When YSeS (P21/c) is calculated with r2SCAN, the reflectance at 450 nm is 32 %, the reflectance at 550 nm is 46 %, the reflectance at 633 nm is 46 % and the reflectance at 650 nm is 45 %.
When tetragonal Ba₂Rh₄SnSb₃ (P4̄m2) is calculated with r2SCAN, the Bader volume averaged over Ba sites is 24.7 Å^3, the Bader volume averaged over Rh sites is 22.1 Å^3, the Bader volume averaged over Sn sites is 21.4 Å^3 and the Bader volume averaged over Sb sites is 24.1 Å^3.
We ran r²SCAN+rVV10 on monoclinic C₁₀H₁₃BiI₂O₂ (C2/c) and found that its m_e* along c is 2.9 m0 and its electron m* (∥ b) is 8.4 m0.
When K4U3MoO12 (I4/mmm) is calculated with r²SCAN+U, the NN U–O separation is 2.05 Å, the NN Mo–O separation is 2.17 Å and the NN K–O separation is 2.99 Å.
When triclinic C₂₀H₁₃ClO₂S (P1̄) is calculated with r²SCAN+rVV10, the splitting of the top two valence bands is 0.13 eV.
When monoclinic tetrafluorodiborane (B₂F₄) (P2₁/c) is calculated with r²SCAN+rVV10, the B 2p orbital occupancy per atom is 1.2, the occupied B 2p band center relative to the valence band maximum is -4.07 eV, the F 2p orbital occupancy per atom is 5.5 and the occupied F 2p band center relative to the valence band maximum is -3.99 eV.
We ran r²SCAN+rVV10 on Tl3UPu2Te6 (C2/m) and found that its magnetization M is 0.00 Bohr magnetons per atom.
We ran r2SCAN on La6Ag2N (P21/c) and found that its calculated band gap is 0.00 eV.
We ran r2SCAN on orthorhombic Sc₇Rh₂Te₂ (Imm2) and found that its average interband contribution to Im(ε) in the 800–2500 nm range is 32.
When rhombohedral KDySe₂ (R3̄m) is calculated with r²SCAN+rVV10 (remark: 4f levels left out), the E_hull is 0.0 meV atom⁻¹ and the theoretical density is 5.26 g/cm³.
We ran r2SCAN on hexagonal La₄NS₃Cl₃ (P6₃mc) and found that its electron DOS effective mass is 7.6 m0, its effective DOS N_c (T = 300 K) is 5.3e+20 per cm³, its gap to the next-higher conduction band is 0.00 eV, its hole eff. mass is 1.2 m0, its density of states effective mass of holes is 2.4 m0 and its N_v at 300 K is 9.5e+19 per cm³.
When hexagonal Ti₅Sn₃N (P6₃/mcm) is calculated with r2SCAN, the mean atomic volume is 16.7 Å³/atom.
We ran r2SCAN on TiVMo6 (P4/mmm) and found that its V_zz(Ti) is 0.31 ×10²¹ V/m², its EFG asymmetry parameter η at the Ti site is 0.00, its magnitude of the Ti quadrupole coupling constant is 1.83 MHz, its highest pure quadrupole resonance frequency of titanium is 0.393 MHz, its V_zz(V) is -0.29 ×10²¹ V/m² and its EFG asymmetry parameter η at the V site is 0.00.
When orthorhombic La₂InSi (Amm2) is calculated with r2SCAN, the bulk modulus is 59 GPa.
When hexagonal InNbTe₂ (P6̄m2) is calculated with r²SCAN+rVV10, the unscreened Drude plasma frequency ħω_p is 2.80 eV, the minimum principal-axis bare plasma energy ħω_p,min is 2.40 eV, the energy of the lowest plasmon mode is 16.69 eV, the solar absorptance α_s (opaque) is 55 %, the daylight transmission at 10 nm thickness is 37 % and the hyperbolic window width is 0.00 eV.
We ran r2SCAN on rhombohedral Sc₃CrFe₈ (R3m) and found that its mean atomic volume is 14.2 Å³/atom.